Simulation summary

According to ωB97M-V/SMD//B3LYP-D4, neutral Si–O bond hydrolysis in SiF$_3$–OSiH$_3$ (SiO$_2$ cluster model) in water (3 additional explicit water molecules, pure water, associative mechanism) (remark: this method missed its lab check) has a G$_{rel}$ of the reactant complex (RC) at 25 °C, with the infinitely separated reactants set to zero of 20.3 kJ/mol, a first transition-state free energy referenced to the reactants at infinite separation (silicon–oxygen bond formation, 25 °C) of 27.6 kJ/mol, a ΔG(INT1, adduct) at 25 °C relative to separated reactants of 10.8 kJ/mol, a Gibbs energy ΔG of the 2nd intermediate (addition complex) relative to the infinitely separated reactants at 25 °C of 6.4 kJ/mol, a G$_{rel}$ of the 3rd TS (Si–O bond scission with H transfer, T = 25 °C, zero at isolated reactants) of 28.0 kJ/mol and a product-complex free energy at 25 °C, referenced to the free reactants of 17.4 kJ/mol. According to ωB97M-V//PBE0-D3(BJ), the gas-phase reaction AlMe2(SiH3) → AlMe(SiH3) + Me (remark: not checked against measurements) has an enthalpy of bond dissociation at 298 K of 346.3 kJ/mol, a ΔG$_r$ at 298 K and 1 bar of 302 kJ/mol, a ΔG$_r$ at 500 K and 1 bar of 270 kJ/mol and a ΔG$_r$ at 700 K and 1 bar of 239 kJ/mol. According to rev-vdW-DF2, the reaction Mo((CH3)3CNH)((CH3)3CN)(NH3)* → Mo((CH3)3CNH)((CH3)3CN)(NH2)* + H* on Mo/N-terminated β-Mo2N(001) (remark: the program warned about an electronic state; the barrier may be too low, as DFT didn't follow the whole path) has a N–H distance in the transition state, breaking bond of 1.44 Å, an imaginary frequency of the transition state (magnitude, rigid slab) of 1133 cm^-1, a net atomic Bader charges summed over the adsorbate in the transition state of -0.58 e and a zero-point energy contribution to the forward activation barrier of -0.17 eV. According to r2SCAN + Landauer transport, the (0001)/(111)-oriented Ru(hcp)/Ir(fcc) interface (stack given from the bottom up, maximum strain 0.3%, parallel close-packed rows) (remark: this method missed its lab check; an idealized interface) has an AR of 0.307 fΩ m², an average electron reflection coefficient, incident from the bottom Ru of 31.4 %, a mean probability of electron backscattering into the upper Ir for incidence from that side of 39.4 % and an area-normalised Landauer conductance, G/A of 1.153 ×10¹⁵ S/m². At the HSE06 on r2SCAN geometries level, an O atom (bonded to 1 In and 2 Ga; 3.16 Å from the defect) at an O vacancy (charge +2; the missing O was bonded to 1 In and 2 Ga; nearest metals Ga at 1.9 Å, In at 2.5 Å, Ga at 2.7 Å, In at 3.4 Å and Ga at 3.5 Å) in amorphous In-Ga mixed oxide with a molar In-to-Ga ratio of 1:1 (remark: such values missed their lab check; a learned potential made the glass; includes a lasting rearrangement of the glass) shows a ¹⁷O quadrupolar coupling constant C_Q of 4.45 MHz. According to HSE06 on r2SCAN geometries, a Zn atom (bonded to 4 O; to 5 O without the defect; 2.57 Å from the defect) at an O vacancy (charge 0; the missing O was bonded to 1 In, 1 Ga and 2 Zn; nearest metals Ga at 1.6 Å, Zn at 1.7 Å, In at 2.4 Å, Zn at 2.6 Å and Zn at 3.3 Å) in a-InGaZnO (In:Ga:Zn = 1:1:4) (remark: such values missed their lab check; a learned potential made the glass) has a QCC C_Q for Zn-67 of -19.0 MHz. At the harmonic transition-state theory on r2SCAN+rVV10//rev-vdW-DF2 level, the reaction RhF2* + H* → RhF* + HF* on Al/Rh-terminated RhAl(110) (remark: the same calculation in rev-vdW-DF2 missed its lab check on barriers; only an estimate, as no saddle converged; further bonds break past the saddle) shows a base-10 logarithm of the per-site forward rate constant in s⁻¹ at 200 °C and unit coverages of -3.2, a base-10 logarithm of the per-site forward rate constant in s⁻¹ at 300 °C and unit coverages of -0.2, a base-10 logarithm of the per-site forward rate constant in s⁻¹ at 400 °C and unit coverages of 2.0 and a log10 of the reverse rate coefficient in s⁻¹ per surface site at 300 °C, for unit coverages of the reacting species of 10.6. At the PBE0-D3(BJ)/SMD//B3LYP-D4 level, the aqueous cleavage of the Sn-O bond of Sn(OH)3-OZn(OH)(H2O)2 (a cluster model of an oxide of In, Ga, Zn or Sn, such as IGZO or ITO) by water (3 extra explicit H2O, pure water, hydrolysis reaction) (remark: this method missed its lab check; the metal has fewer neighbors than in many solids, so may react far more easily than its film; the metal may hold too few waters; ωB97M-V's barriers on metals are below measured ones; forms with a further bridge, which can be much lower, were left out) shows a largest free energy barrier at 25 °C measured from the reactants or any preceding minimum of 42.1 kJ/mol and a lg(k/s⁻¹) per bond from Eyring theory in pure H2O at 25 °C of 5.4. At the r2SCAN+rVV10 level, an N atom (bonded to 2 N, and to Ti of the surface) of intact adsorbed benzotriazole on bare TiN(100) surface (surface concentration Γ = 0.86 nm⁻²) shows a smallest bonded N–N distance of 1.34 Å, a largest bonded N–N distance of 1.37 Å, a r(N_ads–Ti_surf) of 2.18 Å and a height relative to the topmost heavy atom of the surface before adsorption of 2.0 Å. At the r2SCAN+rVV10//rev-vdW-DF2 level, Al(C2H5)2(acac) adsorbed on Al-terminated RuAl(100) (acac: acetylacetonate) (remark: the same calculation in rev-vdW-DF2 missed its lab check) shows a chemisorption or physisorption energy (negative if bound) of -2.73 eV and a formation energy w.r.t. Al(s) + CH$_4$(g) + H$_2$O(g) + H$_2$(g) of 4.41 eV. According to r²SCAN, a Ga atom (neighbours O at 1.82, 1.84 and 1.88 Å; H at 1.73 Å; nearest metal Zn at 2.96 Å; 1.7 Å from the defect) at an O vacancy holding one H (charge +1; as H on metal; the missing O was bonded to 2 Ga and 1 Zn; nearest metals Ga at 1.7 Å, Ga at 1.9 Å, Zn at 2.3 Å, Ga at 3.6 Å and In at 3.8 Å) in low-density amorphous InGaZnO$_4$ (4.75 g/cm³) (remark: such values missed their lab check; a learned potential made the glass) has a ⁷¹Ga quadrupole coupling constant (C_Q) of 21.4 MHz and a quadrupolar asymmetry of 0.37. At the DD-RSH-CAM level, $\mathrm{C_{Hf}}$ in HfO$_2$ (hafnia) in Pca2$_1$ shows a nearest-neighbour C–O distance, charge state +1 of 1.26 Å, a magnitude of the C displacement from its lattice site for defect charge +1 of 1.28 Å, a nearest-neighbour C–O distance, charge state 0 of 1.26 Å, a magnitude of the C displacement from its lattice site for defect charge 0 of 1.28 Å, a nearest-neighbour C–O distance, charge state -2 of 1.28 Å and a magnitude of the C displacement from its lattice site for defect charge -2 of 1.63 Å. According to rev-vdW-DF2, the reaction cyclo[C(C(C)2)CHCHC(CH2)CHCH]* → cyclo[C(CC)CHCHC(CH2)CHCH]* + C* on Ru(0001) (remark: not checked against measurements) has an energy change of the surface reaction, each species adsorbed on its own of 0.01 eV. At the PBEsol on HSE06 geometries level, $\mathrm{F_{C}}$ in diamond (carbon) (charge -1, spin 1, about C3v symmetry, nucleus: C with 3 C at 1.46 to 1.48 Å, with the most spin, mean of 3 alike) shows an A$_{iso}$(¹³C) of 60.2 MHz, a ¹³C anisotropic hyperfine parameter b (A∥ = a + 2b) of 26.4 MHz and a Voronoi atomic spin population ρ of 0.444 electrons. According to ωB97M(2) with measured sublimation enthalpies and rev-vdW-DF2's formation energy of the solid, the reaction 2 Ni(Me-amd)2(g) + 1/2 Si2H6(g) → Ni2Si(s) + 4 CH3NC(CH3)NCH2(g) + 7/2 H2(g) (Me-amd: N,N'-dimethylacetamidinate) (remark: the same calculation in ωB97M-V missed its lab check) has a change in enthalpy on reaction, ΔH, at 298 K of 2.67 eV. According to r2SCAN+rVV10, a C atom (bonded to 3 H and N; one of 4 alike) of intact adsorbed Zr(NEtMe)4 on bare α-Al2O3(0001) (coverage 0.73 per nm²) has a C–H bond length of 1.09 Å, a C–N bond length of 1.49 Å and a height relative to the topmost heavy atom of the surface before adsorption of 2.7 Å. According to r2SCAN+rVV10//rev-vdW-DF2, TaI$_5$(ads) → TaI$_4$(ads) + I(ads) on ε-TaN(10$\bar{1}$1) (N termination) (remark: the same calculation in rev-vdW-DF2 missed its lab check; it probably has a faster way to split; no saddle, as the path falls straight to the products; a reactant or product has no intact minimum; further bonds break past the saddle) has a top of the proposed energy profile, with the gas-phase reactant as the zero of energy of -5.64 eV. At the rev-vdW-DF2 level, atomic O adsorbed on Mo/Si-terminated tetragonal MoSi2(110) shows a total net Bader charge summed over the adsorbate atoms of -1.51 e, an adsorbate-induced work function change, one adsorbate per 1.25 nm² of 0.07 eV and a highest harmonic vibrational frequency of the adsorbate of 505 cm^-1. At the PBE0-D3(BJ)//ωB97X-D3(BJ) level, the gas-phase dissociation TiCp2Me2 → TiCpMe2 + Cp (remark: not checked against measurements) shows a 0 K bond dissociation energy of 3.08 eV. According to r2SCAN with a full core hole, an O atom (neighbours In at 2.13 Å (which has 6 O), In at 2.17 Å (5 O), In at 2.18 Å (5 O), In at 2.23 Å (6 O)) in amorphous In-Ga-Zn oxide (In:Ga:Zn = 5:1:6) (defect-free, quenched sample 1, 1 eV broadening, energy scale calibrated to ZnO's measured peak) (remark: not checked against measurements; a learned potential made the glass) has an O K-edge absorption cross section at the 1st of 2 peaks of 1.01 Mb and an O K-edge XAS intensity at the top of peak 2 of 2 (as a cross section) of 0.93 Mb. At the HSE06 level, $\mathrm{N_{O}}$ in α-quartz silicon dioxide in P3$_2$21 (charge 0, spin 1/2, about C1 symmetry, nucleus: O with 2 Si at 1.61 to 1.62 Å, 2.67 Å from the atom with the most spin) shows a ¹⁷O HFC principal value A$_{ii}$ (lowest in magnitude) of 1.50 MHz, a ¹⁷O HFC principal value A$_{ii}$ (second largest in magnitude) of 1.70 MHz, a largest-magnitude principal value of the ¹⁷O hyperfine tensor of -9.58 MHz and a core-polarization contribution to the ¹⁷O isotropic hyperfine coupling constant of 2.75 MHz. According to RPBE on r2SCAN+rVV10 geometries, a ferroelectric o-phase (Pca21) Hf$_{0.5}$Zr$_{0.5}$O$_2$ (001) layer between two grounded Mo (110) contacts (8 cation planes thick, ordered alloy, bcc Mo strained to fit the film, abrupt single-domain model, polarization counted from cubic fluorite, with 1/2 O removed for each outermost cation at its top interface) (remark: not checked against measurements) has a ΔΦ$_{Bn}$ (mean of top and bottom interfaces, up minus down polarization) of -0.17 eV and an energy per unit area for upward polarization relative to downward of 0.19 J m⁻². At the rev-vdW-DF2//r2SCAN+rVV10 level, monolayer H-terminated Si(110) (one H per top Si atom) after adsorbing 2.4 HF molecules per nm² (1.25 nm² slab cell) (remark: a rebuilt layer, which a real surface needn't reach; r2SCAN+rVV10 missed its lab check on level shifts) shows an E$_{vac}$(modified) − E$_{vac}$(unmodified), each relative to the potential deep in the slab of 0.47 eV. At the scalar-relativistic ωB97M-V level, the P + Hg system (two neutral atoms in free space) (lowest electronic state found, relative to the separated-atom limit) (remark: not checked against measurements) shows a pair potential V(r) at r = 1.2 Å of 56.37 eV, a pair potential V(r) at r = 1.3 Å of 36.71 eV, a pair potential V(r) at r = 1.4 Å of 23.94 eV, a pair potential V(r) at r = 1.5 Å of 15.52 eV, a pair potential V(r) at r = 1.6 Å of 9.942 eV and a pair potential V(r) at r = 1.8 Å of 3.876 eV. According to HSE06, interstitial Li in B-Ta2O5 in C2/c (with the pure elements as reservoirs) (remark: a lower state may be missing; not checked against measurements) has a defect formation energy at mid-gap of -3.27 eV, an equilibrium charge state for a mid-gap Fermi level of 1 e and a formation energy at the VBM for charge state +1 of -5.65 eV. At the r2SCAN-D4//ωB97X-D3(BJ) level, the gas-phase EI fragmentation pathway Si(CF$_3$)Cl$_3$ + e⁻ → Si(CF$_3$)Cl$_2$ + Cl⁺ + 2e⁻ (remark: not checked against measurements) shows a reaction threshold energy from thermochemistry at 0 K of 17.64 eV. According to LC-ωPBE-D3(BJ)/SMD//B3LYP-D4, aqueous-phase scission of the gallium–phosphorus bond in Ga(OH)$_2$(H$_2$O)-PH$_2$ (a molecular model for GaP) by the OH⁻ ion (1 further explicit water, etchant at 1 mol/L, an alternative to the lowest path found, hydrolysis) (remark: this method missed its lab check; the metal has fewer neighbors than in many solids, so may react far more easily than its film; the metal may hold too few waters; with so few waters the separated reactants lie too high, so the etchant seems too reactive; ωB97M-V's barriers on metals are below measured ones) has a largest free energy barrier at 25 °C measured from the reactants or any preceding minimum of 101.7 kJ/mol. According to HSE06 on r2SCAN geometries, a Zn atom (bonded to 3 O; to 4 O without the defect; 2.56 Å from the defect) at an O vacancy holding one H (charge +1; as H on metal; the missing O was bonded to 2 In and 2 Zn; nearest metals In at 2.1 Å, Zn at 2.2 Å, Zn at 2.6 Å, In at 2.6 Å and Zn at 3.3 Å) in amorphous In-Zn mixed oxide with a molar In-to-Zn ratio of 2:1 (remark: such values missed their lab check; a learned potential made the glass) has a QCC C_Q for Zn-67 of 54.3 MHz. According to PBEsol + Boltzmann transport with a constant relaxation time, Lu$_3$NiGa$_5$ in P$\bar{6}$2m (DFT-r2SCAN optimised crystal structure) (remark: the same calculation in r2SCAN missed its lab check on Hall coefficients for a constant mean free path; the mean Hall coefficient's sign depends on the scattering that is assumed) has a 295 K ordinary Hall coeff. (low field, B along a, − for electrons, + for holes) of 2.08 ×10⁻¹⁰ m³/C, a low-field ordinary R$_H$ (295 K, H ∥ c) of -2.31 ×10⁻¹⁰ m³/C and a 295 K ordinary Hall coeff. (low field, avg. over directions, − for electrons, + for holes) of 0.619 ×10⁻¹⁰ m³/C. At the HSE06 on r2SCAN geometries level, an O atom (bonded to 3 In and 1 Zn; 3.87 Å from the defect) at an O vacancy (charge 0; the missing O was bonded to 3 In and 1 Ga; nearest metals In at 1.4 Å, Ga at 2.1 Å, In at 2.3 Å, In at 2.6 Å and Zn at 3.3 Å) in amorphous In-Ga-Zn oxide (In:Ga:Zn = 3:2:1) (remark: such values missed their lab check; a learned potential made the glass; it may ionize in a larger cell) shows a ¹⁷O quadrupolar coupling constant C_Q of 4.09 MHz. At the RPBE//rev-vdW-DF2 level, CH$_2$CC(ads) → CHCC(ads) + H(ads) on Si-terminated CoSi$_2$(111) shows an activation energy from the adsorbed reactant of 1.19 eV. According to DD-PBE0 on r2SCAN geometries, gallium interstitial in amorphous InGaZnO$_4$ (total charge +3, sample mean over the set of cells) (remark: not checked against measurements; a learned potential made the glass) has an effective migration barrier over 10 Å, measured from the lowest site of 2.99 eV.